Computed values

[LAK on r2SCAN geometries] amorphous InGaZnO4 generated with a cooling rate of 3 K/ps, O atom (bonded to 1 In, 1 Ga and 1 Zn; 2.99 Å from the defect) at an O vacancy (charge 0; the missing O was bonded to 2 In, 1 Ga and 1 Zn; nearest metals Ga at 1.5 Å, Zn at 1.8 Å, In at 2.0 Å, In at 2.5 Å and Zn at 3.3 Å) (remark: such values missed their lab check; a learned potential made the glass): C_Q (e²qQ/h) of ¹⁷O = 5.47 MHz